Computed values

compound & space group & system & method & result & experiment \\
\hline
Hf$_{3}$VC$_{4}$ (hafnium vanadium carbide) & No. 221 & zirconium replacing hafnium, site fraction 1/12 & r2SCAN & unit-cell edge length a 4.544 Å; average distance from the impurity site to the 6 nearest atoms 2.285 Å; volume change per atom 0.316 % & - \\
beta-Nb$_{2}$C & - & lanthanum replacing niobium, site fraction 1/18 & r2SCAN & unit-cell edge length a 5.497 Å; unit-cell edge length c 4.997 Å; average distance from the impurity site to the 3 nearest atoms 2.476 Å; volume change per atom 3.287 % & - \\
Ag-In compound Ag$_{3}$In & No. 12 & - & r2SCAN & unit-cell edge length a 5.909 Å; lattice parameter b 5.913 Å; unit-cell edge length c 8.892 Å & - \\
Au-Ag-In compound Au$_{2}$AgIn$_{2}$ & No. 59 & - & r2SCAN & unit-cell edge length a 4.626 Å; lattice parameter b 4.690 Å; unit-cell edge length c 9.750 Å & - \\
Ca2Pd2Cu & C2/m & - & r2SCAN & unit-cell edge length a 7.055 Å; lattice parameter b 8.555 Å; unit-cell edge length c 4.273 Å & - \\
Y$_{6}$AsN$_{2}$S$_{2}$ & No. 12 & - & r2SCAN & unit-cell edge length a 6.426 Å; lattice parameter b 11.29 Å; unit-cell edge length c 6.555 Å; volumetric mass density 5.173 g/cm^3; average distance from each atom to its closest neighbor 2.542 Å; conventional unit-cell parameter β 109.1 degrees & - \\
CV$_{2}$ & No. 164 & tin replacing vanadium, 16.7% Sn doping & r2SCAN & unit-cell edge length a 2.935 Å; unit-cell edge length c 4.717 Å; average distance from the impurity site to the 3 nearest atoms 2.402 Å; volume change per atom 9.052 % & - \\
Heusler Co$_{2}$MnGa & No. 225 & copper replacing manganese, site fraction 1/8 & PBEsol & unit-cell edge length a 5.637 Å; average distance from the impurity site to the 8 nearest atoms 2.436 Å; volume change per atom 0.176 % & - \\
In$_{5}$AlAs$_{4}$Sb$_{2}$ & No. 1 & selenium replacing antimony (next to 1 Al and 3 In), site fraction 1/4 & r2SCAN & unit-cell edge length a 4.395 Å; lattice parameter b 7.136 Å; unit-cell edge length c 11.50 Å; average distance from the impurity site to the 4 nearest atoms 2.724 Å; volume change per atom -0.474 % & - \\
Y3AlSe2 & - & (001) film, about 13 Å thick (on the ordered crystal's own axes) & PBEsol & unit-cell edge length a 3.929 Å; lattice parameter b 5.788 Å; average distance from each atom to its closest neighbor 2.845 Å; thickness excluding van der Waals radii 10.69 Å & - \\
ZnBF$_{5}$ & No. 15 & - & HSE06 & unit-cell edge length a 7.041 Å; lattice parameter b 8.195 Å; unit-cell edge length c 7.124 Å & - \\
15R-ZnS & - & - & r2SCAN & unit-cell edge length a 3.806 Å; unit-cell edge length c 46.80 Å & a = 3.82, c = 46.8 Å (15R, hexagonal axes) \\